Cu₂BiInSe₄ [I4̄2m, No. 121], Ti at the Bi position (Ti(Bi)), 1 in 4 by DFT-HSE06 → substitution energy -2.45 eV
KNa₂BO₃ [Pmmn, No. 59], Ag at the Na position (Ag(Na)), 1 in 8 by vdW-DF3-opt1 (remark: doubtful: it includes the strain energy of another functional's geometry) → substitution energy 2.95 eV
SrCuTaS₄ [P2₁/m, No. 11], Pd at the Cu position (Pd(Cu)), 1 in 4 by MACE-MPA-0 (machine-learned potential) → substitution energy 0.37 eV
Sr2InNbO6 [P21/c], Ge substituting for Nb, 1 in 4 by DFT-r2SCAN → substitution energy 6.64 eV
Si₂C (disilicon carbide) [I4̄m2, No. 119], Bi at the Si position (Bi(Si)) (next to 4 C), 1 in 20 by PBEsol+SOC → substitution energy 4.19 eV
Ga₆P₂AsSb₃ [P3m1, No. 156], Ge at the Sb position (Ge(Sb)) (site 2 of 3), 1 in 9 by PET-OMat-S (machine-learned potential) → substitution energy 0.20 eV
HfGe₄SiN₈ [R3m, No. 160], P at the N position (P(N)) (next to 1 Si), 1 in 32 by DFT-r2SCAN (remark: doubtful) → substitution energy 3.59 eV
Hg₅Zn₂Se₇ [P1, No. 1], Sb at the Se position (Sb(Se)) (site 2 of 4), 1 in 14 by DFT-PBEsol → substitution energy 1.44 eV
LaIr₃Pt₂ [P6/mmm, No. 191], Au at the Pt position (Au(Pt)), 1 in 12 by DFT-r2SCAN → substitution energy 0.61 eV
Zr₂MoFe₃ [R3̄m, No. 166], Ti at the Zr position (Ti(Zr)), 1 in 12 by DFT-r2SCAN → substitution energy 0.21 eV
Ta₄WTiC₆ [P3m1, No. 156], Zr at the Ta position (Zr(Ta)) (site 2 of 4), 1 in 16 by PET-OMAD-S (machine-learned potential) → substitution energy -0.66 eV
Ti₃Sn [Pm3̄m, No. 221], Fe at the Ti position (Fe(Ti)), 1 in 24 by r2SCAN+rVV10 (remark: doubtful: it includes the strain energy of another functional's geometry) → substitution energy -0.03 eV
Ti₃TaGa₂N₂ [P3m1, No. 156], Fe at the Ga position (Fe(Ga)) (next to 6 Ga and 6 Ti), 1 in 8 by MACE-MPA-0 (machine-learned potential) → substitution energy 1.37 eV
HfMoGa₆ [P4/mmm, No. 123], Ti at the Hf position (Ti(Hf)), 1 in 4 by r2SCAN+D3(BJ) → substitution energy -0.03 eV
CoPdZn6 [P4/mmm], Au substituting for Pd, 1 in 4 by MS-PBEl (remark: doubtful: it includes the strain energy of another functional's geometry) → substitution energy 0.81 eV
orthorhombic barium digermanide, Tl at the Ge position (Tl(Ge)) (site 1 of 3), 1 in 32 by DFT-r2SCAN → substitution energy 1.07 eV
Pb₂AsI [R3m, No. 160], Sn at the As position (Sn(As)), 1 in 7 by DFT-PBEsol → substitution energy 0.68 eV
Be₂Zn₄SeTe₅ [Cm, No. 8], Li at the Zn position (Li(Zn)) (site 4 of 4), 1 in 12 by MACE-MPA-0 (machine-learned potential) → substitution energy -0.26 eV
YInO₃ (yttrium indium oxide) [P6₃cm, No. 185], Si at the In position (Si(In)), 1 in 6 by DFT (LDA) (remark: doubtful: it includes the strain energy of another functional's geometry) → substitution energy -2.10 eV
NbWV₂S₈ [Imm2, No. 44], P at the S position (P(S)) (site 2 of 4), 1 in 16 by PET-OMat-S (machine-learned potential) (remark: doubtful: it includes the strain energy of another functional's geometry) → substitution energy 1.05 eV
Mn₃Fe₂Ge₃ [P6₃/mcm, No. 193], Os at the Fe position (Os(Fe)), 1 in 8 by vdW-DF-cx (remark: doubtful: it includes the strain energy of another functional's geometry) → substitution energy 0.89 eV
CoPt3 [Pm-3m], Fe substituting for Co, 1 in 8 by DFT-r2SCAN → substitution energy -0.57 eV
orthorhombic magnesium silicon nitride [Pna2₁, No. 33], Ca at the Mg position (Ca(Mg)), 1 in 8 by DFT-PBEsol → substitution energy 0.16 eV
Pt₃Pd₁₃ [Amm2, No. 38], Zn at the Pd position (Zn(Pd)) (site 2 of 7), 1 in 26 by DFT-PBEsol → substitution energy -1.45 eV
Pt5Pd3 [R-3m], Cu substituting for Pd, 1 in 12 by DFT-HSE06 (remark: doubtful: it includes the strain energy of another functional's geometry) → substitution energy -0.63 eV
Hf2ZrAgN [P2/m], C substituting for N, 1 in 6 by TM (remark: doubtful: it includes the strain energy of another functional's geometry) → substitution energy 1.84 eV
SrMg₂Pt [R3m, No. 160], Au at the Pt position (Au(Pt)), 1 in 8 by BEEF-vdW (remark: doubtful: it includes the strain energy of another functional's geometry) → substitution energy 0.61 eV
Cd₂Hg₂SSe₃ [R3m, No. 160], Br at the Se position (Br(Se)) (next to 3 Cd and 1 Hg), 1 in 12 by DFT-PBEsol → substitution energy 0.00 eV
CV₂ [P3̄m1, No. 164], Ru at the vanadium position (Ru(V)), 1 in 18 by DFT-PBEsol → substitution energy 0.77 eV
Sr₂Cu₄ZnSi₃ [C222, No. 21], As at the Si position (As(Si)) (4-fold site), 1 in 9 by DFT-r2SCAN → substitution energy -0.64 eV
1T-tantalum disulfide, Cu at the Ta position (Cu(Ta)), 1 in 9 by DFT-HSE06 (remark: doubtful: it includes the strain energy of another functional's geometry) → substitution energy 2.81 eV
KSrSb [P63/mmc], Cs substituting for K, 1 in 16 by PET-OMat-S (machine-learned potential) → substitution energy 0.36 eV